First-principles data

| formula | system | theory | remark | result |
|---|---|---|---|---|
| bare (100)-oriented silicon surface with asymmetric dimers in a primitive (2×2) pattern | Si atom (in C2H6ClSi; bonded to 2 C and Cl, and to Si of the surface) of reacted SiMe2Cl2 (split into C2H6ClSi (on Si) and Cl (on Si)), coverage 0.85 per nm² | PBEsol ΔSCF on r2SCAN+rVV10 geometries | its lab check passed, but had no case like this; other products may be lower | silicon 2p3/2 ionisation energy referred to the adsorbate-free surface's vacuum level after calibration against a single measured line 105.72 eV; Si 2p3/2 core-level shift with respect to the substrate line 1.38 eV |
| dried amorphous SiO2, with strained, exposed Si and 1.4 free OH per nm² | surface Si atom (bonded to H and 3 O; 1.4 Å below the adsorbate-free surface's top heavy atom) beside reacted SiHMe3 (split into C3H9Si (on O) and H (on Si)), coverage 0.69 per nm² | PBEsol ΔSCF on r2SCAN+rVV10 geometries | its lab check passed, but had no case like this; one small patch, and a learned potential made the glass; the surface is metastable, as it has a lower form; other products may be lower | silicon 2p3/2 ionisation energy referred to the adsorbate-free surface's vacuum level after calibration against a single measured line 108.34 eV; Si 2p3/2 core-level shift with respect to the substrate line -0.23 eV |
| bare CoSi2(111), ending in a Si-Co-Si trilayer | surface Si atom (bonded to 3 Co and 3 Si, and to Cl of the adsorbate; level with the adsorbate-free surface's top heavy atom) beside reacted SiH3Cl (split into SiH3 (on Co and Si) and Cl (on Co and Si)), coverage 0.91 per nm² | r2SCAN ΔSCF on r2SCAN+rVV10 geometries | its lab check passed, but had no case like this; other products may be lower | Si 2p3/2 BE (vs. E_F, one-point calibration to experiment) 99.63 eV; Si 2p3/2 core-level shift with respect to the substrate line 0.24 eV; Si 2p3/2 XPS shift due to initial-state effects, measured from the substrate's own peak 0.31 eV; final-state term of ΔE_B(Si 2p3/2) relative to the substrate peak -0.07 eV |
| adsorbate-free Rh (111) facet | Si atom (in C2H6ClSi; bonded to 2 C and Cl, and to Rh of the surface) of reacted SiMe2Cl2 (split into C2H6ClSi (on Rh) and Cl (on Rh)), coverage 1.01 per nm² | RPBE ΔSCF on r2SCAN+rVV10 geometries | its lab check passed, but had no case like this; other products may be lower | Si 2p3/2 BE (vs. E_F, one-point calibration to experiment) 99.97 eV |
| pristine β-Si3N4(0001) | surface Si atom (bonded to 3 N, and to C of the adsorbate; 0.3 Å below the adsorbate-free surface's top heavy atom; one of 2 alike) beside intact adsorbed aniline, coverage 0.67 per nm² | r2SCAN ΔSCF on r2SCAN+rVV10 geometries | its lab check passed, but had no case like this; the surface is metastable, as it has a lower form | silicon 2p3/2 ionisation energy referred to the adsorbate-free surface's vacuum level after calibration against a single measured line 106.92 eV; Si 2p3/2 core-level shift with respect to the substrate line 0.11 eV; Si 2p3/2 XPS shift due to initial-state effects, measured from the substrate's own peak 0.14 eV; final-state term of ΔE_B(Si 2p3/2) relative to the substrate peak -0.03 eV |
| bare GaN(10-10) surface | Si atom (in ClH2Si; bonded to 2 H and Cl, and to N of the surface) of reacted SiH2Cl2 (split into ClH2Si (on Ga and N) and Cl (on Ga)), coverage 1.01 per nm² | PBEsol ΔSCF on r2SCAN+rVV10 geometries | its lab check passed, but had no case like this; other products may be lower | silicon 2p3/2 ionisation energy referred to the adsorbate-free surface's vacuum level after calibration against a single measured line 106.71 eV |
| bare NiSi(010), in the setting Pnma, whose b is the shortest axis | surface Si atom (bonded to 4 Ni and Si, and to Cl and Hf of the adsorbate; 0.1 Å below the adsorbate-free surface's top heavy atom) beside intact adsorbed HfCl4, coverage 0.89 per nm² | r2SCAN ΔSCF on r2SCAN+rVV10 geometries | its lab check passed, but had no case like this; the thin slab distorts; the surface is metastable, as it has a lower form | Si 2p3/2 BE (vs. E_F, one-point calibration to experiment) 100.23 eV; Si 2p3/2 core-level shift with respect to the substrate line 0.66 eV; Si 2p3/2 XPS shift due to initial-state effects, measured from the substrate's own peak 0.60 eV; final-state term of ΔE_B(Si 2p3/2) relative to the substrate peak 0.06 eV |
| hydroxylated α-Al2O3(0001) (15.3 bridging OH/nm²) | Si atom (in C8H11O2Si; bonded to 2 O and C, and to O of the surface) of the adsorbed product of the step O-H* + SiPh(OMe)3 → O-SiPh(OMe)2* + MeOH, coverage 0.73 per nm² | HSE06 ΔSCF on r2SCAN+rVV10 geometries | its lab check passed, but had no case like this; the product may have lower forms | silicon 2p3/2 ionisation energy referred to the adsorbate-free surface's vacuum level after calibration against a single measured line 106.36 eV |